First-principles data

CaZn2AlSi (calcium zinc aluminum silicide) in I-4m2 | GAM | DOS within ~0.2 eV of E_F 0.185 states/eV per atom